Computed values

According to ωB97M-V without VV10//ωB97X-D3(BJ), gaseous Ni(CO)3(SMe2) (name: tricarbonyl(dimethyl sulfide)nickel) (remark: not checked against measurements) has a mean electronic polarisability at zero frequency of 18.0 Å^3.
According to PBE0-D3(BJ)/SMD//B3LYP-D4, the aqueous reaction HCl + Zr(OH)3(OZrF(OH)2) → ZrFCl(OH)2 + Zr(OH)4 (undissociated molecules at 1 mol/L in pure water, no explicit solvent) (remark: checked against only a few measurements) has a Gibbs free energy of reaction at 25 °C of -29.8 kJ mol⁻¹.
At the transition-state theory with Eckart tunneling on ωB97M-V//ωB97X-D3(BJ) level, the gas-phase protolysis TiCpCl3 + HCOOH → Ti(HCOO)CpCl2 + HCl (remark: this method missed its lab check on rates) shows a log10 rate constant (cm3 molecule-1 s-1, 100 °C, high-P limit) of -20.1, a log10 rate constant (cm3 molecule-1 s-1, 200 °C, high-P limit) of -19.2, a log10 rate constant (cm3 molecule-1 s-1, 300 °C, high-P limit) of -18.6 and a log10 rate constant (cm3 molecule-1 s-1, 400 °C, high-P limit) of -18.2.
At the B2GP-PLYP-D3(BJ)//ωB97X-D3(BJ) level, the gas-phase dissociative electron attachment e⁻ + AlMe2(SiMe3) → AlMe2 + SiMe3⁻ (remark: not checked against measurements) shows a 0 K thermochemical threshold energy of 2.13 eV.
According to transition-state theory on ωB97M-V//r2SCAN+rVV10, the reaction O-H* + Ru(tmm)(CO)3 → O-Ru(CO)3(tmm·H)* (Ru(tmm)(CO)3 = tricarbonyl(trimethylenemethane)ruthenium) at a full inhibitor layer of butanal (bound by butanal + H* → C4H9O*; 3.0 per nm²), less one molecule per cell, on hydroxylated ZrO2(-111) in the monoclinic phase, with 4.5 bridging OH/nm² (A = 1.33 nm², P = 10 Pa) (remark: not checked against measurements; from a constrained structure, not a true saddle; the product can fall back, so it assumes a further step that takes 1 s; the true top may be higher; with estimated vibrations) has a log10 of the net rate per site in s⁻¹ at 150 °C, ignoring competing reactions of -6.3, a log10 of the net rate per site in s⁻¹ at 250 °C, ignoring competing reactions of -7.7 and a log10 of the net rate per site in s⁻¹ at 350 °C, ignoring competing reactions of -8.6.
At the PBE0-D3(BJ) on r2SCAN+rVV10 geometries level, one Ne atom in amorphous SiO2 (at one cell's bottleneck, in a ring of 7 Si and 7 O atoms, centred 2.05 Å from the nearest atom of the undisturbed glass, closest contact Ne to O 2.49 Å) (remark: not checked against measurements; a learned potential made the glass) shows a bottleneck energy of the easiest permeation path through the glass, relative to the permeant in vacuum of 0.39 eV and a diffusion barrier (highest point on the lowest-barrier path through the glass, relative to the lowest-energy site) of 0.48 eV.
At the ωB97M-V//ωB97X-D3(BJ) level, the gas-phase dissociation In(vinyl)2⁻ → In(vinyl)⁻ + C2H3 (remark: not checked against measurements) shows a fragmentation energy at 0 K of 2.78 eV.
At the PW6B95-D3(BJ)//ωB97X-D3(BJ) level, the gas-phase reaction Hf(CH3)2Cp2 + B(OH)(OSiH3)2 → Hf(OB(OSiH3)2)(CH3)2Cp + CpH (second reactant: a molecular model of boron's hydroxyl; surface modeled: silica) (remark: not checked against measurements) shows a ΔHr(T = 298 K) of 13.7 kJ mol⁻¹.